Computed values

α-Tb2S3, interstitial Li; r²SCAN with HSE06 band edges (remark: Its formation energy is below zero at every Fermi level, so either the crystal takes up this defect in bulk, or a competing phase that would limit it isn't listed; 4f levels left out); ε(+1/0) − E_v: 1.30 eV; E_c − ε(+1/0): 0.02 eV
zinc blende GaP [F-43m, no. 216], S interstitial migration, net charge 0; HSE06; 3D migration energy barrier E_m: 0.95 eV
BaTb2S4 [Pnma, no. 62], vacancy on the Tb sublattice, Wyckoff site 4c, atomic coordinates 0.07, 0.25, 0.39; r²SCAN+rVV10 with HSE06 band edges (remark: further charges may be stable); zero-phonon energy for electron capture at a centre of charge -2: 1.24 eV; relaxation energy for electron capture in charge state -2: 0.51 eV; ⟨ħω⟩ (e⁻ capture, initial q = -2): 23 meV; HR factor S, lower limit (e⁻ capture, charge state -2): 21.8; classical barrier for electron capture by multiphonon emission at a center of charge -2: 0.27 eV; vertical emission energy for radiative electron capture by the -2 state: 0.74 eV
Ag2MnCr2Se6 [C2/m, no. 12], (13-1)-oriented surface, terminated by AgSe3 over MnCr2; r2SCAN; electron work function: 5.49 eV
InAlP2 [P-4m2], O on P's site, in the growth that favours it most; r²SCAN with HSE06 band edges (remark: further charges may be stable); ΔE_f(q = +1) with the Fermi energy at the VBM: 1.69 eV; ΔE_f(q = 0) with the Fermi energy at the VBM: 2.84 eV; ΔE_f(q = -1) with the Fermi energy at the VBM: 3.80 eV
half-Heusler YPtSb, N replacing Sb; r²SCAN with HSE06 band edges; N_unpaired (q = 0): 0.00; N_unpaired (q = -1): 1
ScTe3 [Cmcm, no. 63]; r²SCAN+rVV10; lattice strain on going from bulk to free-standing monolayer: 0.0 %; repeat distance per layer in the bulk: 12.42 Å; distance of closest approach between atoms of different layers: 4.28 Å
Si2ON2 [Cmc2_1, no. 36], interstitial Au; r²SCAN with HSE06 band edges (remark: further charges may be stable); emission FWHM at 300 K for hole capture in charge state 0: 0.64 eV
Mg2CdZn2Te5 [I-4m2], Li on Mg's site; r²SCAN+rVV10 with HSE06 band edges (remark: further charges may be stable); ε(0/-1) − E_v: 0.20 eV; E_c − ε(0/-1): 2.13 eV
BaMgBiF [P4/nmm, no. 129], O replacing F; r²SCAN+rVV10 with HSE06 band edges; ε(0/-1) − E_v: 0.05 eV; E_c − ε(0/-1): 1.45 eV
VGe2 [P6_222, no. 180], dilute P dopant; r2SCAN (remark: it replaces Ge); solution energy referenced to the solute chemical potential at saturation: 0.96 eV; volume difference relative to the pure host: -2.8 Å³ per solute atom
CuAl(S1−xSex)2 (x = 0.75) [I-42d, no. 122], chemically disordered alloy; r2SCAN; ΔE_mix: 6.0 meV per atom; regular-solution coefficient of the mixing energy: 0.064 eV per shared site; mass per unit volume: 4.50 g/cm3; relative volume of mixing ΔV_mix/V_Vegard: -0.1 %
SrGa2O4 [P2_1/c, no. 14], Si replacing Ga, 4e Wyckoff site, (x, y, z) = (0.26, 0.61, 0.93); r²SCAN with HSE06 band edges (remark: further charges may be stable); N_unpaired (q = +1): 0.00; N_unpaired (q = 0): 1
Sr4InN [Cmcm, no. 63]; r²SCAN+rVV10; vertical distance between the top and bottom atoms of a layer: 7.14 Å; repeat distance per layer in the bulk: 9.81 Å; distance of closest approach between atoms of different layers: 3.86 Å
ErCoSi [Pnma, no. 62], (101)-oriented surface, terminated by Er over ErSi; r2SCAN; electron work function: 2.96 eV
AgCrP2S6 [P2/c], (100) surface, ending in S over 2 S; r²SCAN+rVV10; surface relaxation Δz of the outer S atoms (relative to the slab center, outward positive): 0.04 Å
A15 V3Au [Pm-3n, no. 223], (100)-oriented surface, terminated by a half-occupied layer of V over V2Au; r2SCAN; tensile surface stress τ averaged over in-plane directions: 1.0 N/m
NdCuSi [P63/mmc], (10-10) surface, ending in half a plane of Nd over CuSi; r2SCAN; surface energy γ: 1.67 J/m^2
ZnMn3O7 [R-3, no. 148], (0001)-oriented surface, terminated by Zn over 7 O, from the bulk band edges; HSE06; ionization potential: 8.46 eV
CuZn2(AsO4)2 [P-1], (11-1) surface, ending in O over O and ZnO; r2SCAN; surface energy γ: 0.66 J/m^2
ZrCuSiAs-type LaZnAsO [P4/nmm, no. 129], As on the O site; r²SCAN with HSE06 band edges (remark: further charges may be stable); ε(+1/-1) − E_v: 0.55 eV; E_c − ε(+1/-1): 0.76 eV
FeGaF6 [R-3, no. 148], (11-20)-oriented surface, terminated by 2 F over F, from the bulk band edges; HSE06; ionization potential: 12.32 eV
zinc-blende InP [F-43m], Zn on In's site; r²SCAN+rVV10 with HSE06 band edges; ε(0/-1) − E_v: 0.04 eV; E_c − ε(0/-1): 1.37 eV; vs experiment: InP (F-43m): defect level above the valence band = 43 meV (for Zn, acceptor), defect level above the valence band = 0.046 eV (for Zn, acceptor)
InGaS3 [Cmc21], Ga vacancy, in the growth that favours it most; r²SCAN+rVV10 with HSE06 band edges (remark: further charges may be stable); ΔE_f(q = +3) with the Fermi energy at the VBM: -0.65 eV; ΔE_f(q = +2) with the Fermi energy at the VBM: 0.08 eV; ΔE_f(q = +1) with the Fermi energy at the VBM: 0.75 eV; ΔE_f(q = 0) with the Fermi energy at the VBM: 2.62 eV; ΔE_f(q = -1) with the Fermi energy at the VBM: 3.92 eV; ΔE_f(q = -2) with the Fermi energy at the VBM: 5.73 eV
δ-Pd2Al3, (10-10)-oriented surface, terminated by a half-occupied layer of Al over PdAl; r2SCAN; tensile surface stress τ averaged over in-plane directions: 0.4 N/m
WNi6Ga [P4/mmm, no. 123], (100)-oriented surface, terminated by 4 Ni over WNi2Ga; r2SCAN; electron work function: 4.71 eV
double perovskite Sr2YSbO6, (001)-oriented surface, terminated by O over 2 Sr, from the bulk band edges; HSE06; ionization potential: 5.37 eV
Sb2Te3 [C2/m, no. 12], Mg replacing Sb, 4i site, fractional coordinates 0.24, 0, 0.68, growth regime where this defect forms most readily; r²SCAN+rVV10 with HSE06 band edges; ΔE_f(q = +1) with the Fermi energy at the VBM: 0.33 eV; ΔE_f(q = -1) with the Fermi energy at the VBM: 0.65 eV
BiZn2VO6 [P-1, no. 2], vacancy on the Bi sublattice; r²SCAN with HSE06 band edges; N_unpaired (q = +1): 2; N_unpaired (q = 0): 1; N_unpaired (q = -2): 1; N_unpaired (q = -3): 0.00
Ti2NbC2 [C2/c, no. 15], (10-1)-oriented surface, terminated by Ti2NbC2 over Ti2NbC2; r2SCAN; surface energy γ: 2.02 J/m^2
beta-Si3N4, B replacing N, Wyckoff position 2c at (1/3, 2/3, 0.25); r²SCAN with HSE06 band edges; ε(+2/+1) − E_v: 0.38 eV; E_c − ε(+2/+1): 5.39 eV; ε(+1/0) − E_v: 0.99 eV; E_c − ε(+1/0): 4.78 eV; ε(0/-1) − E_v: 3.58 eV; E_c − ε(0/-1): 2.19 eV
scheelite-type LuVO4 [I41/a], Si on V's site; r²SCAN with HSE06 band edges (remark: further charges may be stable); N_unpaired (q = +1): 0.00; N_unpaired (q = 0): 1; N_unpaired (q = -1): 0.00